According to PBE, BaFe2HfO6 (space group R3) (biaxially strained by +1% in the (10-10) plane) has a magnetic moment of 0.00 μB per atom.